DFT results

## CoAl2Si (space group Cmcm)
r2SCAN meta-GGA results
formation energy: -0.27 eV per atom

## AgBiF4(213) surface (space group I41/amd)
r2SCAN meta-GGA results
surface energy: 0.38 J/m²

## Mn2TiGa (space group Fm-3m), double counting: fixed, bands: pbesol, kelvin: 600
PBEsol+DMFT at 600 K with a fixed double counting, paramagnetic results
paramagnet's gap by DMFT: 0.0 eV
mass enhancement by DMFT: 3.90
electronic heat capacity coefficient γ by DMFT, per formula unit: 63.1 mJ/(mol K²)
lasting local moment by DMFT: 1.99 μB
instantaneous local moment by DMFT: 2.72 μB

## CaZn2CoTe4 (space group P3m1)
r2SCAN meta-GGA results
remark: the magnetic order is undecided
net magnetic moment: 0.23 μB per atom

## ordered Cd0.5Zn0.5S (space group Pna21)
HSE06 hybrid DFT results
volume: 22.6 Å³ per atom

## CuBS2(110) surface (space group Pmc21)
r2SCAN meta-GGA results
ionization potential: 5.33 eV

## Li2MgTi3Sb2Te3 (space group R3m)
r2SCAN meta-GGA results
largest atomic moment: 1.24 μB
magnetisation: 0.00 T
size of the spin polarisation at Fermi level: 0.00 %
lead of parallel spins over the best other order: -55 meV per magnetic atom

## V5Mn2Zn3 (space group C2/m)
r2SCAN meta-GGA results
calculated band gap: 0.00 eV